When the (110) face of TiPtSi (F4̄3m, no. 216) (10.4 Å thick film) is calculated with HSEsol (remark: doubtful: the step to a band edge, which was taken from another method's bands, may not hold here), the CBM depth below vacuum is 3.97 eV.